Calculated properties

cubic Yb₄S₃O (Pm3̄m) was studied in PBEsol (remark: doubtful: it includes the strain energy of another functional's geometry), where its energy of mixing ΔE_mix (reference states: YbO and YbS, both in space group Fm3̄m) equals 142.7 meV atom⁻¹.